We ran HSE06 on Si on La's site next to interstitial H in hexagonal La2O3 (P-3m1) (charge +1, spin 1/2, about C1 symmetry, nucleus: La with 7 O at 2.34 to 2.80 Å, 3.85 Å from the atom with the most spin) (remark: hardly checked against measurements for such a metal; this charge is never the stable one; probably depends on the cell's size; the orbital term is left out, and may be large; the isotropic part lacks core polarization) and found that its principal ¹³⁹La hyperfine coupling of smallest magnitude is 23.2 MHz, its middle eigenvalue of the ¹³⁹La hyperfine interaction tensor (ordered by absolute value) is 24.2 MHz and its largest-magnitude principal value of the ¹³⁹La hyperfine tensor is 24.4 MHz.